| Crystal | Case | Functional | Remark | Result |
|---|---|---|---|---|
| cubic AsGa | Bi$_\text{Ga}$, charge 0, atom: Ga with 4 As at 2.42 to 2.46 Å, 4.1 Å from the defect | PBEsol ΔSCF on r2SCAN geometries | such values missed their lab check, which had only other elements; one k-point can split like atoms by about 0.3 eV | Ga 2p BE shift vs. pristine crystal 0.00 eV |
| zinc-blende GaSb | H$_\text{i}$, charge +1, atom: Ga with 1 H at 1.81 Å and 3 Sb at 2.62 Å, 1.8 Å from the defect | HSE06 ΔSCF on r2SCAN geometries | such values missed their lab check, which had only other elements; one k-point can split like atoms by about 0.3 eV | Ga 2p BE shift vs. pristine crystal 0.63 eV |
| amorphous ternary oxide containing indium and gallium in a mole ratio of 1 to 2 | Ga atom (neighbours O at 1.81, 1.82, 1.85 and 1.87 Å; nearest metal Ga at 3.14 Å; 2.42 Å from the defect) at interstitial H (charge +1; as a hydroxyl; nearest metals Ga at 2.4 Å, Ga at 2.5 Å, In at 3.0 Å, Ga at 3.2 Å and Ga at 3.3 Å) | r2SCAN ΔSCF | not checked against measurements; a learned potential made the glass; includes a lasting rearrangement of the glass; without the cell's charged background, about 0.2 eV higher per unit of positive charge | ΔE$_{B}$(Ga 2p) with respect to the pristine-film Ga average 0.21 eV |
| amorphous ternary oxide containing indium and gallium in a mole ratio of 1 to 5 | Ga atom (with a share of the trapped electrons; neighbours O at 1.87, 1.91 and 1.91 Å; nearest metal In at 2.63 Å; 4.28 Å from the defect) at interstitial H (charge -1; as a hydroxyl; nearest metals Ga at 2.4 Å, In at 2.6 Å, Ga at 2.6 Å, Ga at 2.9 Å and In at 3.2 Å) | r2SCAN ΔSCF | not checked against measurements; a learned potential made the glass; metals trap two of the electrons, and in HSE06 such forms are almost never as stable as charge +1; includes a lasting rearrangement of the glass; without the cell's charged background, about 0.2 eV higher per unit of positive charge | ΔE$_{B}$(Ga 2p) with respect to the pristine-film Ga average -0.54 eV |
| Si3N4 on the polar faces of GaN | Ga atom (bonded to 1 H at 1.76 Å and 4 N at 2.00 to 2.01 Å; bonded to the added H; 4.0 Å into the GaN from the interface at the N face (000-1) of GaN) at interstitial H (charge -1; 4.6 Å into the GaN from the interface at the N face (000-1) of GaN) in a stack | HSE06 ΔSCF | atoms' shifts narrowly missed their lab check; one small model of the interface | Ga 2p CLS vs. the mean BE in the defect-free GaN interior -0.69 eV |
| amorphous HfO2 on amorphous InGa3Zn2O8 | Ga atom (bonded to 5 O at 1.84 to 2.08 Å; 2.5 Å from the defect's centre; 5.7 Å into the amorphous InGa3Zn2O8 from the other interface) at an O vacancy with added 2 H (charge +4; 6.2 Å into the amorphous InGa3Zn2O8 from the interface) in a stack | HSE06 ΔSCF | atoms' shifts narrowly missed their lab check; one small model of the interface; includes a wider rearrangement of the stack; atoms move off their sites; the passivant doesn't stay bonded at the defect | ΔBE (Ga 2p, same atom, with defect minus without) 0.62 eV |
| amorphous ternary oxide containing gallium and zinc in a mole ratio of 1 to 5 | Ga atom (with a share of the trapped electrons; neighbours O at 1.85, 1.85 and 1.90 Å; nearest metal Zn at 2.53 Å; 2.56 Å from the defect) at interstitial H (charge -1; as a hydroxyl; nearest metals Zn at 2.3 Å, Zn at 2.4 Å, Zn at 2.6 Å, Ga at 2.6 Å and Zn at 2.6 Å) | LAK ΔSCF on r2SCAN geometries | not checked against measurements; a learned potential made the glass; metals trap two of the electrons, and in HSE06 such forms are almost never as stable as charge +1; includes a lasting rearrangement of the glass; without the cell's charged background, about 0.2 eV higher per unit of positive charge | ΔE$_{B}$(Ga 2p) with respect to the pristine-film Ga average -0.21 eV |
| amorphous Ga-Zn oxide (Ga:Zn = 1:2) | Ga atom (neighbours O at 1.83, 1.88 and 1.89 Å; H at 1.62 Å; nearest metal Zn at 2.82 Å; 1.62 Å from the defect) at an O vacancy holding one H (charge -1; as H on metal; the missing O was bonded to 1 Ga and 3 Zn; nearest metals Ga at 1.8 Å, Zn at 2.1 Å, Zn at 2.2 Å, Zn at 2.8 Å and Zn at 3.2 Å) | HSE06 ΔSCF on r2SCAN geometries | not checked against measurements; a learned potential made the glass; metals trap two of the electrons, and in HSE06 such forms are almost never as stable as charge +1; without the cell's charged background, about 0.2 eV higher per unit of positive charge | ΔE$_{B}$(Ga 2p) with respect to the pristine-film Ga average 0.21 eV |